DFT results

| formula | space group | functional | result |
|---|---|---|---|
| CaBa3SbTe2Cl | Immm | PET-MAD-S 1.6 (machine-learned potential) | shear modulus (Hill average) 18.16 GPa; Young's modulus (Hill average) 45.42 GPa; highest zone-centre vibration of the computed cell 163.2 cm⁻¹; Poisson's ratio (Hill average) 0.251; longitudinal speed of sound in a polycrystal 3.474 km/s; transverse speed of sound in a polycrystal 2.004 km/s |
| CaBa2F6 | Immm | GGA-PBEsol | shear modulus (Hill average) 24.51 GPa; Young's modulus (Hill average) 65.59 GPa; Poisson's ratio (Hill average) 0.338; longitudinal speed of sound in a polycrystal 4.662 km/s; transverse speed of sound in a polycrystal 2.307 km/s; elastic Debye temperature 298.8 K |
| Mn7Co | Fm-3m | PET-OMat-S (machine-learned potential) | shear modulus (Hill average) 86.69 GPa; Young's modulus (Hill average) 211.8 GPa; elastic constant C11 181.6 GPa; elastic constant C12 99.43 GPa; elastic constant C44 142.1 GPa; Poisson's ratio (Hill average) 0.222 |
| AlZnScO4 | Imma | PET-OMat-S (machine-learned potential) | shear modulus (Hill average) 83.22 GPa; Young's modulus (Hill average) 213.1 GPa; Poisson's ratio (Hill average) 0.280; longitudinal speed of sound in a polycrystal 7.925 km/s; transverse speed of sound in a polycrystal 4.379 km/s; elastic Debye temperature 653.1 K |
| CaMg2Te3 | Immm | PET-OMAD-S (machine-learned potential) | shear modulus (Hill average) 27.46 GPa; Young's modulus (Hill average) 68.23 GPa; Poisson's ratio (Hill average) 0.242; longitudinal speed of sound in a polycrystal 4.127 km/s; transverse speed of sound in a polycrystal 2.407 km/s; elastic Debye temperature 263.2 K |
| In2AgSrGe | I4mm | PET-MAD-S 1.6 (machine-learned potential) | shear modulus (Hill average) 23.92 GPa; Young's modulus (Hill average) 62.45 GPa; elastic constant C11 78.59 GPa; elastic constant C12 37.13 GPa; elastic constant C13 38.99 GPa; elastic constant C33 95.83 GPa |
| ScZrTi2As2 | I4mm | MACE-MPA-0 (machine-learned potential) | shear modulus (Hill average) 72.64 GPa; Young's modulus (Hill average) 185.6 GPa; elastic constant C11 192.1 GPa; elastic constant C12 106.8 GPa; elastic constant C13 99.68 GPa; elastic constant C33 266.4 GPa |
| InNiIrSc | F-43m | MACE-MPA-0 (machine-learned potential) | shear modulus (Hill average) 36.21 GPa; Young's modulus (Hill average) 100.0 GPa; elastic constant C11 157.0 GPa; elastic constant C12 132.5 GPa; elastic constant C44 71.94 GPa; Poisson's ratio (Hill average) 0.382 |
| KAg2SbCl6 | R-3 | GGA-PBEsol | shear modulus (Hill average) 5.47 GPa; Young's modulus (Hill average) 14.63 GPa; elastic constant C11 28.05 GPa; elastic constant C12 14.76 GPa; elastic constant C13 9.73 GPa |
| Mo2SSe2Te | R3m | MACE-MPA-0+D3(BJ) (machine-learned potential) | shear modulus (Hill average) 28.99 GPa; Young's modulus (Hill average) 74.66 GPa; elastic constant C11 171.3 GPa; elastic constant C12 35.40 GPa; elastic constant C13 27.34 GPa; elastic constant C33 63.72 GPa |
| PdTiBa2O6 | Fm-3m | GGA-PBEsol | shear modulus (Hill average) 98.71 GPa; Young's modulus (Hill average) 248.5 GPa; elastic constant C11 300.6 GPa; elastic constant C12 106.9 GPa; elastic constant C44 99.97 GPa |
| MoCaN2 | P63/mmc | PET-MAD-S 1.6 (machine-learned potential) | shear modulus (Hill average) 154.4 GPa; Young's modulus (Hill average) 375.4 GPa; elastic constant C11 422.9 GPa; elastic constant C12 151.6 GPa; elastic constant C13 87.55 GPa; elastic constant C33 479.8 GPa |